Formula & Space group & Case & Theory & Remark & Result \\
\hline
(11-20)-oriented hexagonal AgNi2Co3 surface & P-6m2, #187 & 7.6 Å film & HSE06 hybrid DFT & - & calculated band gap 0.0 eV \\
LuPtAl & Pnma & (001) surface, 11.5 Å film & HSEsol+SOC & doubtful: it includes the strain energy of another functional's geometry & specific surface energy 1.8 J m-2 \\
(10-10)-oriented hexagonal CoIr5 surface & P-62m, #189 & 4.0 Å film & DFT (PBEsol) & not the ground state & vacuum work function 5.2 eV \\
tetragonal Rb3FrSe2 & P-4m2, #115 & neutral missing Rb atom (v_{Rb}) (site 3 of 3), 24-atom cell & HSE06 hybrid DFT & - & calculated widest DOS gap near the Fermi level EF 2.039 eV; total spin magnetic moment of the cell 1 μ_B; largest on-site spin moment 0.188 μ_B \\
tetragonal GaCuTa4 & I422, #97 & neutral antisite Ta on the Ga sublattice (Ta_{Ga}), 24-atom cell, from the pure elements & MACE-MPA-0 (machine-learned potential) & - & formation enthalpy 2.1 eV \\
tetragonal Zn2Rh4HfSi & P4/mmm, #123 & - & HSE12 & - & density of states N(E) averaged over approximately EF ± 0.4 eV 0.165 states/eV per atom \\
monoclinic Ta2ScYO8 & P2, #3 & - & CAM-B3LYP & - & median of the optical transition energies 13.52 eV \\
orthorhombic ordered InCl0.25I0.75 & Cmmm, #65 & - & HSE06 hybrid DFT & - & calculated widest DOS gap near the Fermi level EF 1.702 eV; calculated ε(lowest unoccupied) − ε(highest occupied) 1.702 eV \\
Pt2CuAl & P4/mmm & - & r2SCAN+D3(BJ) & - & density of states N(E) averaged over approximately EF ± 0.4 eV 0.205 states/eV per atom \\
ZnAl2Se4 & P-42m & neutral Se interstitial, 56-atom cell, from the pure elements & HSE06 hybrid DFT & doubtful: it includes the strain energy of another functional's geometry & formation enthalpy 2.4 eV \\
trigonal PtTaSSe3 & P3m1, #156 & neutral missing Se atom (v_{Se}) (site 3 of 3), 24-atom cell, from the pure elements & r2SCAN+D3(BJ) & - & formation enthalpy 2.0 eV \\
B2 CuPd & Pm-3m, #221 & Zr-on-Cu substitution (Zr_{Cu}), 1 in 16 & DFT (PBEsol) & - & energy of substitution -2.9 eV \\
CsSbF4 & C2 & (100) surface, 15.1 Å film & mBEEF & - & VBM depth below vacuum 7.2 eV \\
trigonal AsSCl & P3m1, #156 & - & HSE06+D3(BJ) & - & mh* (harmonic average over directions) 0.929 mₑ; modulus of rigidity (Hill average) 17.83 GPa; polycrystalline Young's modulus (Hill) 45.50 GPa; elastic constant C11 95.92 GPa; elastic constant C12 38.18 GPa; elastic constant C13 11.90 GPa \\
(100)-oriented monoclinic BiKO2 surface & C2/c, #15 & 15.9 Å film & DFT-LDA & - & CBM depth below vacuum 3.6 eV \\
Zn5CdS5Se & P2 & - & DFT (PBEsol) & - & ΔHf -0.8 eV/atom \\
(001)-oriented monoclinic Ni8PtCo2 surface & C2/m, #12 & 10.7 Å film & DFT (PBEsol) & - & net magnetic moment μ 0.8 μ_B/atom \\
Ir2YO6 & - & film, in (11-20) orientation,, about 10 Å thick (on the ordered crystal's own axes) & DFT-LDA & not the ground state & density of states N(E) averaged over approximately EF ± 0.2 eV 0.454 states/eV per atom; largest on-site spin moment 0.000 μ_B \\
In4Ag7AuBi2Sb2 & Cm & - & PET-OMAD-S (machine-learned potential) & - & ΔHf 0.0 eV/atom \\
cubic TlLu3C & Pm-3m, #221 & La-on-Lu substitution (La_{Lu}), 1 in 24 & r2SCAN+SOC & - & density of states N(E) averaged over approximately EF ± 0.4 eV 0.181 states/eV per atom \\
ZrTi3Au4 & P4mm & - & WC & - & density of states N(E) averaged over approximately EF ± 0.4 eV 0.619 states/eV per atom \\
zirconium tungstate (ZrW2O8) & - & freestanding sheet & HSE06 hybrid DFT & - & a 5.911 angstrom; geometric thickness (center to center of the outermost atoms) 6.921 angstrom \\
tetragonal MgFr2F4 & I4/mmm, #139 & - & HSE06 hybrid DFT & - & calculated band gap 7.4 eV \\
BaCaCuO3 & C2/m & (100) surface, 12.4 Å film & PBEsol+DMFT & - & largest local d moment surviving at long times in the paramagnet 0.242 μ_B; max. instantaneous d moment 0.901 μ_B; quasiparticle mass enhancement 1.511 \\
PdCuAl2 & Fm-3m & (110) surface, 6.4 Å film & r2SCAN meta-GGA & doubtful & vacuum work function 4.8 eV \\
tetragonal GaCd2LiS4 & I-42m, #121 & neutral missing Li atom (v_{Li}), 32-atom cell & r2SCANh & - & calculated widest DOS gap near the Fermi level EF 2.583 eV; calculated ε(lowest unoccupied) − ε(highest occupied) 0.000 eV; total spin magnetic moment of the cell 0.999 μ_B; largest on-site spin moment 0.135 μ_B \\
Co5Ni & P-62m & (10-10) surface, 11.1 Å film & r2SCAN meta-GGA & - & mean NN distance 2.400 angstrom; extent of the slab's atomic coordinates along the surface normal 9.732 angstrom; shortest nearest-neighbor distance 2.370 angstrom \\
rhombohedral MnPbAgLiCl6 & R3, #146 & - & r2SCAN meta-GGA & - & electron effective mass m* 1.54 mₑ \\
tetragonal Al3CuNi3Pt & P4mm, #99 & Pd-on-Pt substitution (Pd_{Pt}), 1 in 4 & OFR2 & - & density of states N(E) averaged over approximately EF ± 0.4 eV 0.429 states/eV per atom \\
tetragonal Bi8Ag3Ca4 & P-4m2, #115 & neutral antisite Bi on the Ag sublattice (Bi_{Ag}) (site 2 of 3), 30-atom cell & DFT (PBEsol) & - & density of states N(E) averaged over approximately EF ± 0.4 eV 0.537 states/eV per atom \\
orthorhombic Co5RhMo2 & Amm2, #38 & Ta-on-Mo substitution (Ta_{Mo}) (site 1 of 2), 1 in 8 & r2SCAN meta-GGA & doubtful: the average over energy may be far from the value at the Fermi level itself, and can even change the other way & density of states N(E) averaged over approximately EF ± 0.4 eV 0.693 states/eV per atom; spin polarization ratio near the Fermi energy -5.31 % \\
monoclinic In5N2PAs2 & Cm, #8 & Sn-on-As substitution (Sn_{As}), 1 in 6 & PET-OMAD-S (machine-learned potential) & - & energy of substitution 1.3 eV \\